| compound | symmetry | case | method | V/N [A^3/atom] |
|---|---|---|---|---|
| L21 InMnPd₂ | - | +1.5% isotropic strain within the (001) plane | HSE06 | 16.6 |
| CoIrPtTi | Pmmm | - | HSE06 | 13.4 |